When the Σ3(112) GB in Mo with a vacancy at its large-volume site, in a 2× supercell is calculated with r²SCAN (VASP, on a learned potential's structure, coarse mesh), the grain boundary segregation energy per defect is -0.429 eV and the grain boundary excess energy is 2.48 J/m². When chemisorbed oxygen on Ta(110) with -4% lattice strain is calculated with PET-MAD (a learned potential), the ΔE_ads(O, θ = 1/4 ML) is -6.11 eV, the incremental adsorption energy of O from 1/4 to 1/2 ML coverage is -5.55 eV, the differential adsorption energy of oxygen on going from 1/2 to 1 monolayer is -4.64 eV and the perpendicular O–substrate stretch at θ = 1/4 ML is 536 cm-1. We ran HSE06 hybrid DFT on Si diffusion at the SiO₂/Si(110) interface via the O–Si⁴⁺–O path (model A, hop around site 8, ∠Si–O–Si = 129° and 153°) and found that its formation energy referenced to the atom in crystalline Si is 3.75 eV, its net energy change on hopping is 0.0425 eV and its activation energy for migration is 0.687 eV. When Ge hopping along Si⁰-Ge(for Si³⁺)-CH2(for O) at a Si(110)/SiO2 interface, model G (entry 7: Si-Si 2.42 Å, Si-O-Si 128°) at +4.0% strain is calculated with HSE06 (CP2K, on a learned potential's structure), the formation energy referenced to the atom in crystalline Si is 1.87 eV and the net energy change on hopping is -0.00371 eV. We ran the mean of r²SCAN and BEEF-vdW on O_ads on Os/Re(0001) capped with one monolayer of Pt (strain = +4%) and found that its ΔE_ads(O, θ = 1/4 ML) is -0.951 eV, its incremental adsorption energy of O from 1/4 to 1/2 ML coverage is -0.642 eV, its differential adsorption energy of oxygen on going from 1/2 to 1 monolayer is 0.252 eV, its perpendicular O–substrate stretch at θ = 1/4 ML is 405 cm-1 and its layer inversion energy for the two outermost layers under adsorbed oxygen is -0.032 eV/atom. When O hopping along Si³⁺-O-Si⁴⁺ at a Si(001)/SiO2 interface, model B (across 25: Si-O-Si 153°) at +7.5% strain is calculated with PET-MAD (a learned potential), the net energy change on hopping is 0.000122 eV and the activation energy for migration is 1.90 eV. When a Σ19(116) grain boundary in Cu with C in hole 1 and O in hole 2 and C for its roomy atom is calculated with PET-MAD (a learned potential), the grain boundary segregation energy per defect is -1.06 eV, the grain boundary excess energy is -0.505 J/m² and the grain boundary excess volume is 0.743 Å. We ran the mean of r²SCAN and BEEF-vdW on the O/Pd(111) system after a total O₂ exposure of 1 L at T = 700 K and found that its chemisorption energy of the last oxygen atoms added is -1.41 eV and its E_ads,avg(O) is -1.42 eV. We ran r2SCAN meta-GGA on Ga_Ge on the film side of the a-Ti₀.₃₃(Si,Ge)0.67/Si₀.₅Ge₀.₅ interface (site 3, coordinated by 4 Ti and 2 Si, sample 3) and found that its extra volume due to the impurity atom is 0.450 Å³, its E_res after dopant removal is 0.00088 eV and its abs(ΔV) remaining after removal of the dopant is 0.052 Å³. We ran PET-MAD (a learned potential) on oxygen on a -4.8% strained vanadium (110) surface with a layer of rhodium just beneath the top atomic layer and found that its ΔE_ads(O, θ = 1/4 ML) is -6.31 eV, its incremental adsorption energy of O from 1/4 to 1/2 ML coverage is -5.58 eV, its differential adsorption energy of oxygen on going from 1/2 to 1 monolayer is -4.10 eV and its perpendicular O–substrate stretch at θ = 1/4 ML is 547 cm-1. When As for Ge in plane 5 (site 3, with 3 Ge and 1 Si as neighbours) at a contact of amorphous Ti0.50(Si,Ge)0.50 on Si0.5Ge0.5, sample 9 is calculated with r2SCAN meta-GGA, the extra volume due to the impurity atom is 4.88 Å³, the E_res after dopant removal is 0.00037 eV and the abs(ΔV) remaining after removal of the dopant is 0.53 Å³. When O hopping along Si⁰-Si²⁺-BH(for O) at a thick Si(001)/SiO2 interface, model F (entry 52: Si-Si 2.33 Å, Si-O-Si 155°) is calculated with PET-MAD (a learned potential), the net energy change on hopping is -0.820 eV and the activation energy for migration is 1.48 eV. When a (11-22) Ru GB with C solute in interstitial void 2 is calculated with r2SCAN meta-GGA, the grain boundary segregation energy per defect is -0.111 eV, the grain boundary excess energy is 0.71 J/m², the grain boundary excess volume is 0.346 Å and the resistance-area product is 0.6169 fΩ m². When oxygen on a monolayer of Mo on Re(0001) is calculated with the mean of r²SCAN and BEEF-vdW, the ΔE_ads(O, θ = 1/4 ML) is -4.36 eV, the incremental adsorption energy of O from 1/4 to 1/2 ML coverage is -4.22 eV, the differential adsorption energy of oxygen on going from 1/2 to 1 monolayer is -3.42 eV, the work function change at 1/4 ML is 0.00 eV, the perpendicular O–substrate stretch at θ = 1/4 ML is 516 cm-1 and the layer inversion energy for the two outermost layers under adsorbed oxygen is 0.48 eV/atom. We ran CCSD(T) at the basis limit on the pathway for AlF insertion into the H₃Si-SiH₂OH bond and found that its insertion barrier ΔE‡ is 124.90 kJ/mol, its ΔE_rxn is -48.55 kJ/mol and its singlet–triplet separation of the inserting reagent is 321.59 kJ/mol. We ran PET-MAD (a learned potential) on B migration along the Si⁰–Si²⁺–O path at the Si(001)/SiO₂ interface (model B, entry 72, Si–Si bond length 2.32 Å, Si–O–Si bond angle 174°) and found that its net energy change on hopping is -0.158 eV and its activation energy for migration is 0.799 eV.